Task: estimate the PBEsol+DMFT result for TiMoReS6 in Cm (under 1.5 GPa).
Answer: largest long-lived d-shell local moment in the paramagnetic state 0.109 μB, instantaneous d-shell moment (maximum over sites) 1.740 μB and QP mass enhancement 1.112

Task: estimate the HSE06+BSE result for Ra2LaSbO6 in R-3 (ε_[11-20] = +1.5%, uniaxial).
Answer: index of refraction at 589 nm (excitons included) 2.129

Task: estimate the r2SCAN-L result for Na3AgCl3Br in Pm-3m (remark: doubtful).
Answer: hole effective mass mh* harmonically averaged over directions 0.847 m₀

Task: estimate the DFT-HSE06 result for MgBi2O4 in C2/m.
Answer: theoretical electronic band gap 3.2 eV